DFT results

According to LDA+U, Ca3NbVO8 in Cm (remark: doubtful: it includes the strain energy of another functional's geometry) has an excess enthalpy over a mechanical mixture of C2/m Ca3V2O8 and C2/m Ca3Nb2O8 of 12.54 meV/atom.